Calculated properties

When tetragonal SrTiO3(001) with a SrO top layer, initially bare, after 0.8 HF per nm² are adsorbed (periodic surface cell, 1.21 nm² in area) is calculated with r2SCAN+rVV10, the mean Bader charge before modification of surface O bonded to 1 H of the added atoms is -1.39 e, the mean net atomic charge (Bader) after modification, surface O with 1 added H neighbours is -1.41 e, the mean length of the intact back bonds to Sr, Ti before the modification (surface O bonded to 1 H of the added atoms) is 2.547 Å and the mean length of the intact back bonds to Sr, Ti after the modification (surface O bonded to 1 H of the added atoms) is 2.771 Å.
When hydroxylated α-Al2O3(1-102), with 4.1 terminal OH and 4.1 bridging OH per nm², after adsorbing 3.3 HCl per nm² (periodic surface cell, 1.22 nm² in area) is calculated with r2SCAN+rVV10 (remark: the starting surface has a lower form), the mean Bader charge before modification of surface Al bonded to 1 Cl of the added atoms is 2.58 e, the mean net atomic charge (Bader) after modification, surface Al with 1 added Cl neighbours is 2.58 e, the initial mean bond distance to back-bonded O neighbors, intact bonds, for surface Al that takes up 1 added Cl is 1.863 angstrom and the mean Al–O back-bond length after modification, intact back bonds of surface Al bonded to 1 added Cl is 1.913 angstrom.
When β-Si3N4(10-10) with 4.5 NH2 and 4.5 NH per nm², after replacing 1.5 NH2 per nm² by Br (1.32 nm² cell) is calculated with r2SCAN+rVV10, the mean Bader charge before modification of surface Si bonded to 1 Br of the added atoms is 3.21 e, the mean net atomic charge (Bader) after modification, surface Si with 1 added Br neighbours is 3.10 e, the initial mean bond distance to back-bonded N neighbors, intact bonds, for surface Si that takes up 1 added Br is 1.733 angstrom and the mean Si–N back-bond length after modification, intact back bonds of surface Si bonded to 1 added Br is 1.721 angstrom.
When H-capped Si0.5Ge0.5(100)-(2×1) (one H per dimer atom) after uptake of 4.9 HCl per nm² (periodic surface cell, 1.23 nm² in area) is calculated with r2SCAN+rVV10 (remark: a rebuilt layer, which a real surface needn't reach; one random arrangement of the alloy), the mean Bader charge before modification of surface Si bonded to 1 H of the added atoms is 0.50 e.
When the clean Ir(100) surface after uptake of 6.8 Cl atoms/nm² (periodic surface cell, 1.18 nm² in area) is calculated with r2SCAN+rVV10, the mean Bader charge before modification of surface Ir bonded to 1 Cl of the added atoms is -0.06 e, the mean net atomic charge (Bader) after modification, surface Ir with 1 added Cl neighbours is 0.14 e, the initial mean bond distance to back-bonded Ir neighbours, intact bonds, for surface Ir that takes up 1 added Cl is 2.673 angstrom and the mean bond distance from surface Ir carrying 1 added Cl to its back-bonded Ir neighbors, intact bonds, after modification is 2.685 angstrom.
When the 4H-SiC(000-1) surface with every top C atom bearing one H, once 4.1 HCl/nm² have been adsorbed (periodic surface cell, 0.98 nm² in area) is calculated with r2SCAN+rVV10 (remark: a rebuilt layer, which a real surface needn't reach; on the hexagonally stacked one of this polytype's two terraces), the mean Bader charge before modification of surface Si bonded to 1 Cl of the added atoms is 2.91 e, the mean net atomic charge (Bader) after modification, surface Si with 1 added Cl neighbours is 2.91 e, the initial mean bond distance to back-bonded C neighbors, intact bonds, for surface Si that takes up 1 added Cl is 1.873 angstrom and the mean Si–C back-bond length after modification, intact back bonds of surface Si bonded to 1 added Cl is 1.876 angstrom.